[LDA] PdSr3Ba (Pm-3m) (remark: doubtful: the cell isn't fully relaxed): volume = 37.9 Å³ per atom
[LDA (VWN)] LaCuIn (P63/mmc): density of states within about 0.2 eV of the Fermi level = 0.839 states/eV per atom
[vdW-DF2] Y4N3 (I4/mmm): density of states within about 0.2 eV of the Fermi level = 0.355 states/eV per atom
[HSE06] GaAl2P2As (P3m1), at 0.5 GPa: computed band gap = 2.10 eV